First-principles data

When A15 Zr$_3$Au (space group No. 223) is calculated with r²SCAN, the net moment is 0.0 μB/atom. When HfMoAl (space group No. 38) is calculated with r²SCAN, the energy of formation is -0.4 eV/atom. We ran r²SCAN on the CeRhSi$_3$(100) surface (space group No. 107) and found that its surface energy is 1.3 J/m2. We ran r²SCAN on the Sn$_7$SbO$_{16}$(010) surface (space group No. 71) and found that its surface energy is 1.1 J/m2. We ran r²SCAN on MgCd$_2$Te$_3$ (space group No. 9) and found that its energy of formation is -0.7 eV/atom. When Y$_3$Bi$_8$ScTa$_4$O$_{28}$ (space group No. 10) is calculated with r2SCANh, the theoretical band gap is 3.4 eV. We ran r²SCAN on MnSc$_{24}$Se$_{24}$S$_{23}$ (space group No. 1) and found that its bulk modulus is 47 GPa. When the CuCdIn$_4$(112) surface (space group No. 124) is calculated with r²SCAN, the work function is 4.0 eV. When La$_2$MgO$_2$Se$_2$ (space group No. 115) is calculated with DD-r2SCANH with spin-orbit coupling, the excess of the least direct gap over the band gap by DD-r2SCANH is 0.00 eV. When K$_2$HgSnSe$_4$ (space group No. 121) is calculated with HSE06+D3, the energy of formation is -0.9 eV/atom. When HoIn (space group No. 221) is calculated with RPA on RPBE's orbitals, for r2SCAN's lowest face, the surface energy by the RPA is 1.13 J/m². When the B2 ZrZn(100) surface is calculated with r²SCAN, the adsorption energy of whole H2 in r2SCAN is -0.51 eV.